{"compound": "Lu3LaSe4F4", "space_group": "No. 44", "system": "on the lattice of LaLu3S4F4", "method": "r2SCAN", "remark": "without LO-TO splitting", "highest-frequency Γ mode without LO–TO splitting [cm⁻¹]": 417}
{"compound": "Al2Au2SSe3", "space_group": "No. 5", "method": "PBEsol", "remark": "without LO-TO splitting", "highest-frequency Γ mode without LO–TO splitting [cm⁻¹]": 379}
{"compound": "Pb3GeSn2", "space_group": "No. 156", "method": "PBEsol", "remark": "without LO-TO splitting", "highest-frequency Γ mode without LO–TO splitting [cm⁻¹]": 192}
{"compound": "L21 AlFe2Ta", "system": "+1.6% biaxial strain in the (110) plane", "method": "PBEsol", "remark": "without LO-TO splitting", "highest-frequency Γ mode without LO–TO splitting [cm⁻¹]": 348}